At the r2SCAN level, the (10-10) surface of Y3Pt4 (R-3) shows a surface energy γ of 1.3 J/m2.
At the r2SCAN level, the wurtz-kesterite Ag2S4SiZn(10-2) surface shows a surface energy γ of 0.5 J/m2.
At the r2SCAN level, the (20-3) surface of Sr5Pt2Zn5 (C2/m) shows a surface energy γ of 0.6 J/m2.
At the r2SCAN level, the BCoNi2(201) surface (Pnma, no. 62) shows a surface energy γ of 2.5 J/m2.
According to r2SCAN, the (10-10) surface of YZrRe3Ir (P63mc) has a surface energy γ of 2.6 J/m2.
According to r2SCAN+rVV10, the CuGeSbTe(111) surface (P-421m, no. 113) has a surface energy γ of 0.6 J/m2.
At the r2SCAN level, the (010) surface of RbBa2Sr2Ca2H5S4 (Ccce) shows a surface energy γ of 0.3 J/m2.
According to r2SCAN, the C2TaZr2(10-1) surface (C2/c, no. 15) has a surface energy γ of 2.0 J/m2.
According to r2SCAN, the GeP4Sr4(211) surface (P-43n, no. 218) (remark: may be polar) has a surface energy γ of 1.0 J/m2.
At the r2SCAN level, the CN2Sr(100) surface (I4/mcm, no. 140) shows a surface energy γ of 0.7 J/m2.
At the r2SCAN level, the ordered CuSe0.5S0.5(01-11) surface (P3m1, no. 156) shows a surface energy γ of 0.3 J/m2.
At the r2SCAN level, the (111) surface of Ba8Sn3Sb4O24 (Cmmm) (remark: perhaps lowered by a distortion) shows a surface energy γ of 1.3 J/m2.
At the r2SCAN level, the τ1-Al3Fe3Si2(01-1) surface shows a surface energy γ of 1.9 J/m2.
According to r2SCAN, the As2IrNiSe2(010) surface (P21, no. 4) (no spin) has a surface energy γ of 0.8 J/m2.
At the r2SCAN level, the Cs5Ge3(100) surface (P-4b2, no. 117) shows a surface energy γ of 0.1 J/m2.
According to r2SCAN, the Al3Co4Ta(116) surface (I4/mmm, no. 139) has a surface energy γ of 2.7 J/m2.
According to r2SCAN+rVV10, the (02-21) surface of Cs6SnO (R3m) has a surface energy γ of 0.2 J/m2.
According to r2SCAN, the Al8Fe3Ni4(111) surface (Pm-3m, no. 221) has a surface energy γ of 2.1 J/m2.
According to r2SCAN, the Ga2MgN4Sn(102) surface (P-421c, no. 114) has a surface energy γ of 2.2 J/m2.
According to r2SCAN+rVV10, the AlPSb2Sr3(001) surface (Cmce, no. 64) has a surface energy γ of 0.5 J/m2.
At the r2SCAN+rVV10 level, the BaC6GaK(0001) surface (P-3m1, no. 164) shows a surface energy γ of 0.2 J/m2.
According to r2SCAN, the GaN4PZn2(10-1) surface (P21, no. 4) has a surface energy γ of 1.5 J/m2.
At the r2SCAN level, the Gd2O2Se3V2(01-12) surface (P3m1, no. 156) (remark: may be polar) shows a surface energy γ of 1.4 J/m2.
At the r2SCAN level, the As2CuRhY2(010) surface (Pmmn, no. 59) shows a surface energy γ of 1.4 J/m2.